Computed values

Crystal, Symmetry, System, Functional, Remark, Result, lab value
(100)-oriented WTiO4 surface, I-4m2, slab thickness = 7.7 Å, DFT-LDA, -, work function 4.20 eV, -
(110)-oriented NiCuZn2 surface, Pmmm, slab thickness = 4.2 Å, vdW-DF-C09, doubtful, density of states within about 0.2 eV of the Fermi level 0.550 states/eV per atom, -
InGaSSe, Cm, "sheet, 1 monolayer", r2SCAN+D3(BJ), -, ionization energy 6.23 eV, -
MgO, Fm-3m, "(110) surface, 9.0 Å film", PBEsol+D3(BJ), -, ionization energy 4.73 eV, MgO (Fm-3m): ionisation energy = 6.7 eV (MIES)